When H interstitial near the amorphous ZrO2/amorphous Al2O3 interface (1.9 Å into the amorphous ZrO2 from interface 2, bonded to 1 O at charge +1, bonded to 2 Zr at charge -1) is calculated with TASK (remark: one site in one model; the same calculation in HSE06 missed its lab check), the +1/-1 trap level above the valence band edge of amorphous ZrO2 is 3.39 eV.